DFT results

formula; symmetry; theory; result
monoclinic W₃SnSe₅Te₃; Pm; vdW-DF2; electronic density of states near the Fermi level (within about 0.4 eV) 0.279 states/eV per atom
monoclinic CrTiCN; Pm; optB86b-vdW; "electronic density of states near the Fermi level (within about 0.4 eV) 0.379 states/eV per atom; maximum atom-resolved spin moment 1.949 Bohr magnetons"